With rev-vdW-DF2, we obtain for CHCHCHCHCH/NiAl(100) (Al-terminated) a d(C_ads–Al_surf), shortest of 2.01 Å and a largest C-C bond length inside the adsorbate of 1.56 Å.